MS0 predicts that Ag2HgGeSe3Te(010) (Cm) (8.4 Å slab) has an ionization energy of 5.9 eV.
r²SCAN predicts that TaPd2Au6(001) (C2/m) (12.2 Å slab) has a mean distance to the nearest neighbour of 2.791 Å, a distance between the film's outermost nuclei of 10.20 Å and a shortest distance between two atoms of 2.716 Å.
rVV10 gives substitutional Cr on the Mo site (site 1 of 3) in Mo3SnS7Te (P3m1) (1-in-9 replacement) a substitution energy of 1.0 eV.
r²SCAN gives CaMgIn(100) (P4/nmm) (17.8 Å slab) a work function of 3.3 eV.
r²SCAN gives AuCu2 (I4/mmm) a density of states within about 0.2 eV of the Fermi level of 0.295 states/eV per atom and a mean Fermi velocity of 10.43 10⁵ m/s.
HSE06 predicts that Ti5Pd3(110) (P4/mmm) (10.2 Å slab) has a theoretical band gap of 0.0 eV.
HSE06 gives substitutional As on the Ge site (site 1 of 2) in ordered Ge0.25Si0.75 (P-4m2) (1-in-12 replacement) a substitution energy of 0.6 eV.
OFR2 predicts that a neutral vacancy on the Pd sublattice (site 1 of 5) in CrPd14Te (P4/mmm) (cell size N_atoms = 32) has a density of states within about 0.4 eV of the Fermi level of 1.251 states/eV per atom, a spin polarisation near the Fermi level of 16.90 % and a largest spin moment on one atom of 3.276 μB.